DFT results

Crystal & System & Method & Remark & Result \\
\hline
reaction SiH3CH3* → CH3* + SiH3* on Si-terminated MnP-type RhSi(011) (axes b < a < c) precovered with 8.8 CH3 per nm² & periodic surface cell of 1.58 square nanometres & optB88-vdW//rev-vdW-DF2 & the same calculation in rev-vdW-DF2 missed its lab check on clean surfaces' barriers; the layer rearranges into a lower form than its reference; the layer has a lower arrangement that the search missed; counts from the reactant's rearranged layer; the top may be too high, as its layer is in a higher form than the reactant's; the search may have missed a lower arrangement of the layer; only an estimate, as no saddle converged & barrier height from the adsorbed reactant to the transition state 3.49 eV \\
H atom transfer from adsorbed PH₂ to the Al-terminated NiAl(100) surface, leaving PH* & - & RPBE//rev-vdW-DF2 & - & barrier height from the adsorbed reactant to the transition state 0.70 eV \\
reaction CH₃C(C)CH* → CH₃CC* + CH* on Al/Cu-terminated θ-CuAl₂(101) & - & rev-vdW-DF2 & this method missed its lab check & barrier height from the adsorbed reactant to the transition state 1.57 eV \\
reaction TaCpN* → Ta(Cp)* + N* on N-terminated ε-TaN(10-11) & - & rev-vdW-DF2 & this method missed its lab check; the saddle has no imaginary mode on a rigid slab & barrier height from the adsorbed reactant to the transition state 1.06 eV \\
reaction HI* → H* + I* on Ni-terminated δ-Ni2Si(100) (axes b < a < c) precovered with 6.7 I per nm² & periodic surface cell of 1.05 square nanometres & optB88-vdW//rev-vdW-DF2 & the same calculation in rev-vdW-DF2 missed its lab check on clean surfaces' barriers; the barrier may be too high, as the path starts above the reactants' lowest state; the saddle is mainly another motion than the bond's breaking & barrier height from the adsorbed reactant to the transition state 0.36 eV; Ea,rev (from separately adsorbed products) 0.89 eV \\
reaction RhCp(CO)2* → RhCp(CO)* + CO* on Rh(211) precovered with 7.9 O per nm² & periodic surface cell of 1.78 square nanometres & optB88-vdW//rev-vdW-DF2 & the same calculation in rev-vdW-DF2 missed its lab check on clean surfaces' barriers; the layer rearranges into a higher form than its reference, and a lower one may exist; an adsorbate's ring lies on the surface, and has nearly left its metal; the barrier may be too high, as the path starts above the reactants' lowest state & barrier height from the adsorbed reactant to the transition state 0.58 eV \\
the reaction CHCCHCHCHO* → CHCCHCHCO* + H* on Pt(111) & - & r²SCAN+rVV10//rev-vdW-DF2 & the same calculation in rev-vdW-DF2 missed its lab check & barrier height from the adsorbed reactant to the transition state 0.49 eV; saddle-point energy with respect to the gaseous reactant -3.49 eV \\
reaction SiH2C(CH3)(NCH3)2* → Me-amd* + SiH2* on Ni/Si-terminated NiSi(010) (axes b < a < c) & Me-amd: N,N'-dimethylacetamidinate & r²SCAN+rVV10//rev-vdW-DF2 & the same calculation in rev-vdW-DF2 missed its lab check & barrier height from the adsorbed reactant to the transition state 0.37 eV \\
dissociation step *SiCl₂(CH₃)₂ → *SiCl₂CH₃ + *CH₃ on the (111) facet of Ni & - & RPBE//rev-vdW-DF2 & only an estimate, as no saddle converged; further bonds break past the saddle; the reactant is unbound in this method, so this means little & barrier height from the adsorbed reactant to the transition state 1.44 eV \\
dissociation of adsorbed SiH₃Cl into SiH₂Cl* and H* on Si-terminated CoSi₂(111) bearing 0.7 ⁱPr-DAD per nm² & 1.49 nm² cell, iPr-dad: 1,4-diisopropyl-1,4-diazabutadiene & rev-vdW-DF2 & this method missed its lab check on clean surfaces' barriers; the saddle is mainly another motion than the bond's breaking; DFT didn't follow the whole path & barrier height from the adsorbed reactant to the transition state 0.34 eV; Ea,rev (from separately adsorbed products) 1.44 eV; saddle-point energy with respect to the gaseous reactant -0.05 eV \\
the reaction HI* → H* + I* on Mo(110) precovered with 1.7 PhEt per nm² & 1.75 nm² cell, PhEt: ethylbenzene & rev-vdW-DF2 & this method missed its lab check on clean surfaces' barriers; the search may have missed a lower arrangement of the layer; the saddle is mainly another motion than the bond's breaking & barrier height from the adsorbed reactant to the transition state 0.03 eV; Ea,rev (from separately adsorbed products) 2.56 eV \\
reaction Al(CH3)2Cl* → Al(CH3)Cl* + CH3* on Al-terminated γ-TiAl(110) precovered with 17.5 Al per nm² & periodic surface cell of 1.37 square nanometres & RPBE//rev-vdW-DF2 & an adsorbed state may be short-lived; the barrier may be too high, as the path starts above the reactants' lowest state & barrier height from the adsorbed reactant to the transition state 0.69 eV \\
transfer of one fluorine atom from adsorbed Al(N(CH₃)₂)F₂ to the Al/Ru-terminated RuAl(110) surface leaving adsorbed Al(N(CH₃)₂)F & - & rev-vdW-DF2 & this method missed its lab check & barrier height from the adsorbed reactant to the transition state 0.79 eV; saddle-point energy with respect to the gaseous reactant -1.54 eV \\
decomposition of *Ir(CH₂CHCH₂)(CO)₃ to *Ir(CH₂CHCH₂)(CO)₂ and *CO on NH-modified Ir(111) (NH coverage 5.6 nm⁻²) & periodic surface cell of 1.61 square nanometres & rev-vdW-DF2 & this method missed its lab check on clean surfaces' barriers; a bond is so stretched that an adsorbate may be little more than its pieces; a ligand is bound by another atom than usual; the layer rearranges into a higher form than its reference, and a lower one may exist; an adsorbed state may be short-lived; the layer has a lower arrangement that the search missed; the search may have missed a lower arrangement of the layer & barrier height from the adsorbed reactant to the transition state 0.00 eV \\
Si₂H₆* dissociation to 2 SiH₃* on the Si-terminated (112) surface of tetragonal MoSi₂ with 19.4 Mo adatoms per nm² & periodic surface cell of 1.24 square nanometres & RPBE//rev-vdW-DF2 & the surface itself rearranges; the layer rearranges into a lower form than its reference; an adsorbed state may be short-lived; it may split as it lands; the path may rise further; only an estimate, as no saddle converged; further bonds break past the saddle & barrier height from the adsorbed reactant to the transition state 0.40 eV \\
Si₃H₈* → SiH₃SiH₂SiH₂* + H* on F-precovered, Si-terminated tetragonal WSi₂(112) (14.5 F/nm²) & periodic surface cell of 1.24 square nanometres & RPBE//rev-vdW-DF2 & the surface itself rearranges; the layer rearranges into a lower form than its reference; the layer has a lower arrangement that the search missed; counts from the reactant's rearranged layer; the top may be too high, as its layer is in a higher form than the reactant's; may include a further rebuilding of the surface; the reactant is unbound in this method, so this means little & barrier height from the adsorbed reactant to the transition state 2.32 eV \\